First-principles data

## Al$_2$Ge$_2$O$_7$ (11$\bar{1}$)/Zr$_3$GeO$_8$ (103)
r2SCAN+rVV10 with HSE06 band edges results
valence band offset E$_v$(Al$_2$Ge$_2$O$_7$) − E$_v$(Zr$_3$GeO$_8$): -0.336 eV
conduction band offset E$_c$(Al$_2$Ge$_2$O$_7$) − E$_c$(Zr$_3$GeO$_8$): -0.394 eV